Computed values

formula; symmetry; case; functional; remark; result
CsPbBr3; R-3c; -1.5% biaxial strain in the (0001) plane; evGW0@r2SCAN; -; calculated band gap 3.26 eV
CdBi₃N; Pm-3m, cubic; -; HISS; -; calculated band gap 0.00 eV
YZnPO; P4/nmm, tetragonal; -; MACE-MPA-0 (machine-learned potential); -; volume 16.7 Å³ per atom
CsKS; R-3m; -; LDA; -; bulk modulus 21 GPa
Mg₃CdS₄; R-3m, rhombohedral; -; HSE06; -; calculated smallest direct gap 3.283 eV
copper indium ditelluride; I-42d, tetragonal; -3% uniaxial strain along [100]; PET-OMAD-S (machine-learned potential); without LO-TO splitting; highest zone-center phonon frequency 186 cm⁻¹
CdMgSSe; R3m, rhombohedral; +1.5% biaxial strain in the (0001) plane, other dimensions held; r²SCAN; -; "mean distance to the nearest neighbour 2.538 Å; shortest distance from Cd to its first shell of neighbours 2.581 Å; longest distance from Cd to its first shell of neighbours 2.668 Å"
SnHg₄Se₅; I-4, tetragonal; on the lattice of SnCd4Se5; LDA; -; calculated smallest direct gap 0.830 eV
ReB3; R-3m; -; BLYP; -; formation energy -0.07 eV per atom
Cs₂CuAuBr₆; I4/mmm, tetragonal; -; MACE-MPA-0 (machine-learned potential); -; "elastic constant C44 2.94 GPa; Poisson's ratio (Hill average) 0.313; longitudinal speed of sound in a polycrystal 1.982 km/s; transverse speed of sound in a polycrystal 1.033 km/s; elastic Debye temperature 104.4 K"
ZnZr₂N; R-3m, rhombohedral; -; HISS; -; "density of states within about 0.2 eV of the Fermi level 0.316 states/eV per atom; mean Fermi velocity 5.715 10⁵ m/s"
Ti₅MoAl₂C₄; P-3m1, trigonal; -; HSE06; -; density of states within about 0.4 eV of the Fermi level 0.250 states/eV per atom